First-principles data

Al3C6Nb4 [P6_3/mmc] (fixed Zr4Al3C6 cell) was studied in DFT-r2SCAN, where its ⟨d_NN⟩ equals 2.164 angstrom and its avg. NN distance at the Nb site (6 neighbors) equals 2.361 angstrom.